Simulation summary

According to r2SCAN+rVV10, a surface Hf atom (bonded to 3 O and 4 F, and to S of the adsorbate; 2.1 Å below the adsorbate-free surface's top heavy atom) beside intact adsorbed MeSH on fluorinated (-111) face of monoclinic-phase HfO2 carrying 18.3 fluorine atoms per square nanometer (θ = 0.76 nm⁻²) (remark: the surface is metastable, as it has a lower form; a bond of the surface opens) has a minimum Hf–O bond length of 1.95 Å, a longest Hf–O bond length of 2.28 Å, a minimum Hf–F bond length of 2.04 Å, a longest Hf–F bond length of 2.37 Å and a Hf(surface)-S(adsorbate) bond distance of 2.92 Å.